Computed values

formula  space group  case  theory  remark  result
Cu1 Gd3 Ge1 S7  P63  at a temperature of 600 K  r2SCAN  -  frequency below which heat is carried in 100 nm grains (50%) 40 cm-1; frequency below which heat is carried in 100 nm grains (90%) 98 cm-1
LaCu2Si2 (lanthanum copper silicide)  I4/mmm  -  r2SCAN  -  plasma energy 5.0 eV; root mean square Fermi speed 0.76 ×10⁶ m/s; coupling weighted logarithmic mean phonon energy 19 meV; coupling weighted root mean square phonon energy 26 meV; lambda times mean square phonon energy 190 meV²; phonon energy below which half of lambda lies 17 meV
Ca1 O6 Te1 Ti1  P-31c  free carriers (electrons)  HSE06 with spin–orbit coupling  -  highest power factor over relaxation time (300 K) 8.5 ×10¹⁰ W/(m K² s); highest power factor over relaxation time (600 K) 18 ×10¹⁰ W/(m K² s); highest power factor over relaxation time (900 K) 22 ×10¹⁰ W/(m K² s)
CaNb2O3(PO4)2  C2/c  holes  r2SCAN with spin–orbit coupling  The holes are so heavy that they may hop rather than move in bands, which the calculation assumes  Seebeck coefficient at 600 K (doping 1e+18 per cm³) 757 μV/K; Seebeck coefficient at 600 K (doping 1e+19 per cm³) 558 μV/K; Seebeck coefficient at 600 K (doping 1e+20 per cm³) 361 μV/K; Seebeck coefficient at 600 K (doping 1e+21 per cm³) 174 μV/K
InNbO4  Pnc2  -  r2SCAN  signs depend on the cell's orientation  second-harmonic coefficient (d33) -3.86 pm/V; second-harmonic coefficient (d32) -2.88 pm/V; second-harmonic coefficient (d31) -2.48 pm/V
Ga3 Ge2 O14 Sr3 Ta1  P321  at a temperature of 600 K  r2SCAN  -  lattice thermal conductivity (a) 1.1 W/(m K); lattice thermal conductivity (b) 1.1 W/(m K); lattice thermal conductivity (c) 1.3 W/(m K)
MgSc2O4 (magnesium scandium oxide)  Fd-3m  -  r2SCAN  -  highest phonon frequency 700 cm-1; highest longitudinal phonon frequency at gamma 700 cm-1; mean phonon frequency 379 cm-1; Debye temperature of the mean phonon frequency 727 K; widest phonon gap 20 cm-1; zero point energy 70.4 meV/atom
ZnBe3O4 (zinc beryllium oxide)  I-42m  p-type conduction  r2SCAN with spin–orbit coupling  -  Seebeck coefficient at 600 K (doping 1e+18 per cm³) 800 μV/K; Seebeck coefficient at 600 K (doping 1e+19 per cm³) 602 μV/K; Seebeck coefficient at 600 K (doping 1e+20 per cm³) 406 μV/K; Seebeck coefficient at 600 K (doping 1e+21 per cm³) 223 μV/K